1. SrPb₃Cu₂O₄F₄ in Amm2: DFT-r2SCAN average distance from Pb to its 8 nearest neighbors 2.597 Å